Calculated properties

ScZrSnC (P-3m1)
functional: r2SCAN meta-GGA
closest Sc–C contact distance: 2.29 Å
closest Zr–C contact distance: 2.32 Å
closest Zr–Sn contact distance: 3.11 Å